K2Pd3S4 (potassium palladium sulfide) [#70] | DFT-PBE | heat of formation -0.74 eV atom⁻¹
Li2SiH6 [#136] | DFT-r2SCAN | ρ 1.10 g/cm³ | decomposition energy ΔEd (compound minus competing phases) 38 meV/atom | cohesive energy of the solid 2.60 eV atom⁻¹
NiFeVO4 [Imma] | DFT-r2SCAN | heat of formation -1.93 eV atom⁻¹
MgInGaTe4 (magnesium indium gallium telluride) [#82] | DFT-r2SCAN | net magnetic moment μ 0.00 μB/atom